Ca3PdCu [P2_1/m, #11], (010) slab, 4.2 Å thick layer by GAM (remark: doubtful: it includes the strain energy of another functional's geometry) -> surface energy γ 0.65 J m⁻²
CsAcS2 [R3m], (11-20) surface, 6.6 Å film by mBEEF (remark: doubtful: it includes the strain energy of another functional's geometry) -> surface energy γ 0.59 J m⁻²
YbZnSn [P6_3mc, #186], (10-10) slab, 15.9 Å thick layer by HSE06 (remark: doubtful: it includes the strain energy of another functional's geometry) -> surface energy γ 1.26 J m⁻²
Sc2Ni3Si [P6_3/mmc, #194], (10-10) slab, 12.8 Å thick layer by HSE12 (remark: doubtful: it includes the strain energy of another functional's geometry) -> surface energy γ 1.92 J m⁻²
RuCo2Al3 [P4/mmm, #123], (110) slab, 4.1 Å thick layer by r2SCAN (remark: doubtful: the cells may be in different spin or electronic states, so their differences needn't come from the stated change) -> surface energy γ 2.34 J m⁻²
MgSn4Te5 [R-3m, #166], (11-20) slab, 6.6 Å thick layer by PET-MAD-S 1.6 (machine-learned potential) -> surface energy γ 0.43 J m⁻²
TaNbC2 [R3m, #160], (11-20) slab, 7.7 Å thick layer by PBEsol -> surface energy γ 3.69 J m⁻²
Na2MgSnSe4 [I-4, #82], (100) slab, 10.3 Å thick layer by HISS (remark: doubtful: it includes the strain energy of another functional's geometry) -> surface energy γ 0.35 J m⁻²